Calculated properties

formula; symmetry; functional; remark; E_mix (ref. Ti2TaCo6Al3 and Ni2TaCo6Al3, both Pmm2) [meV per atom]
TiNiTaCo6Al3; Pmm2; DFT (LDA); doubtful: it includes the strain energy of another functional's geometry; -8.295